DFT results

Within the study of doping limits (r²SCAN+rVV10, against HSE06's band edges), CdHg2Se3 [Cc, monoclinic] is found to have a n-type doping limit below the conduction-band bottom of -0.86 eV and a p-type doping limit above the valence-band top of -0.05 eV. Within the study of doping limits (r²SCAN, against HSE06's band edges), CaSrGe [Pnma, orthorhombic] is found to have a n-type doping limit below the conduction-band bottom of -0.63 eV, a p-type doping limit above the valence-band top of -0.44 eV and a lower doping limit of -0.63 eV. Within the study of doping limits (r²SCAN+rVV10, against HSE06's band edges), Mg4Te3S [Pmn21, orthorhombic] is found to have a n-type doping limit below the conduction-band bottom of -0.17 eV. CaBi2Ta2O9 [Cmc21] was studied in the study of doping limits (r²SCAN, against HSE06's band edges), where its n-type doping limit below the conduction-band bottom equals 1.09 eV and its p-type doping limit above the valence-band top equals 1.38 eV. GeSi7 [P-43m, cubic] was studied in the study of doping limits (r²SCAN, against HSE06's band edges), where its n-type doping limit below the conduction-band bottom equals -1.38 eV and its p-type doping limit above the valence-band top equals -1.45 eV. Within the study of doping limits (r²SCAN+rVV10, against HSE06's band edges), AgAlTe2 [I-42d] is found to have a n-type doping limit below the conduction-band bottom of 1.09 eV and a p-type doping limit above the valence-band top of -0.20 eV. Cu2MgSiTe4 [I-42m] was studied in the study of doping limits (r²SCAN+rVV10, against HSE06's band edges), where its n-type doping limit below the conduction-band bottom equals 1.001 eV and its p-type doping limit above the valence-band top equals -0.07 eV. Cu3TaTe4 [P-43m] was studied in the study of doping limits (r²SCAN, against HSE06's band edges), where its n-type doping limit below the conduction-band bottom equals 0.27 eV, its p-type doping limit above the valence-band top equals -0.41 eV and its lower doping limit equals -0.41 eV.